Simulation summary

Mn on the Ti site in anatase TiO₂ (I4₁/amd) (net charge +1, S = 2 spin state, roughly Cs-symmetric) was studied in PBEsol on HSE06 geometries (remark: a lower, rearranged state exists; a state with opposed spins is lower; the ground state is unsure; not a gapped ground state in this method), where its net spin on all the Mn atoms equals 2.59 electrons, its net spin on all the O atoms equals 1.34 electrons and its net spin on all the Ti atoms equals 0.07 electrons.